## Y4RhAg3 (P4/mmm, tetragonal)
r2SCAN results
imaginary part of the interband dielectric function at 0.5 eV: 67
imaginary part of the interband dielectric function at 0.75 eV: 35
imaginary part of the interband dielectric function at 1 eV: 18
imaginary part of the interband dielectric function at 1.25 eV: 9.3
imaginary part of the interband dielectric function at 1.5 eV: 6.5
imaginary part of the interband dielectric function at 2 eV: 6.5